First-principles data

crystal, symmetry, system, method, remark, result
ZrB12, "Fm-3m, No. 225", -, r2SCAN, -, logarithmic mean energy of the phonons that couple in r2SCAN 20.3 meV; London penetration depth without defects in r2SCAN 39 nm; coherence length without defects in r2SCAN 180 nm; spread of the superconducting gap over the Fermi surface in r2SCAN 11 %; product of λ and the phonons' mean square energy in r2SCAN 1259 meV²
Ba2PdO3, "Immm, No. 71", "gap: HSE06, wavelength: 193, period: 100, width: 30, height: 150", "Meep, on r2SCAN with the gap of HSE06", -, wire-grid extinction ratio at 193 nm 41.4 dB; wire-grid transmittance at 193 nm 28 %
Sc3Os4Sn, "Im-3m, No. 229", "gap: HSE06, wavelength: 365, period: 100, width: 30, height: 150", "r2SCAN, with independent particles", -, film's refractive index n at 365 nm 3.98; film's extinction coefficient k at 365 nm 2.35
Zn2AuGaSe4(1 0 1) surface, "I-42m, No. 121", -, r2SCAN, -, surface energy 0.32 J/m²
Gd3BiTi4O14, P21, temperature: 300, r2SCAN+U, -, share of the heat-carrying phonons' scattering that is by four-phonon collisions at 300 K by the Boltzmann equation in r2SCAN+U 6.5 %; free path beyond which half of the heat is carried at 300 K by the Boltzmann equation in r2SCAN+U 44.0 nm
Be2AlPN4, Pc, -, Boltzmann equation in the hybrid HSE06, -, "share of the lattice thermal conductivity that is tunnelling between modes at 300 K by the Boltzmann equation in HSE06 0.19 %; ratio of the best direction's lattice thermal conductivity to the worst's at 300 K by the Boltzmann equation in HSE06 1.12; lattice thermal conductivity in its worst direction at 300 K by the Boltzmann equation in HSE06 84.79 W/(m K); mean width of the phonons, as a share of their frequency, at 300 K by the Boltzmann equation in HSE06 0.24 %; mean lattice thermal conductivity in HSE06 at 300 K 88.8 W/(m K)"
MgGaSbSe, Pmn21, -, r2SCAN+rVV10, -, volume 27.6 Å³ per atom
GaAlSi2As2(01-18) surface, "P3m1, No. 156", -, r2SCAN+rVV10, may be polar, surface energy 1.16 J/m²